ordered W1.5Mo0.5S3O [Cm]
functional: PET-MAD-S 1.6+D3(BJ) (machine-learned potential)
bulk modulus B: 58 GPa

ordered Al0.25Ga0.75Te0.5Se0.25S0.25, 2D sheet
functional: DFT (PBEsol)
remark: doubtful
VBM depth below vacuum: 5.43 eV

ordered CdS0.5Se0.25Te0.25 [R3m]
functional: MACE-MPA-0 (machine-learned potential)
formation energy: -0.57 eV/atom

Pb4SnS5 [Immm], (010) surface plane, 11.6-Å-thick slab
functional: DFT (r2SCAN)
average nearest-neighbor distance: 2.675 Å
vertical distance between the film's topmost and bottommost nuclei: 9.090 Å
shortest nearest-neighbor distance: 2.550 Å

Zn2GeO4 [I-42d], neutral Ge vacancy, 28-atom cell, from the pure elements
functional: DFT (PBE)
remark: doubtful: it includes the strain energy of another functional's geometry
E_form: 10.40 eV

ordered FeSn0.5Ge0.5 [P-6m2], Ga dopant on a Sn site (Ga_Sn) (site 3 of 3), x_Ga = 16.7%
functional: vdW-DF-C09
density of states within about 0.4 eV of the Fermi energy: 0.783 states/eV per atom
spin polarisation near the Fermi level: -44.34 %
net magnetic moment of the simulation cell (spin only): 18.07 Bohr magnetons
maximum atom-resolved spin moment: 1.562 Bohr magnetons

LaAl4 [I4/mmm]
functional: DFT (PBEsol)
theoretical VBM–CBM gap: 0.00 eV

InGa2N3 [Cmc2_1], (100) surface plane, 9.9-Å-thick slab
functional: HSE06@PBE
EA: 4.52 eV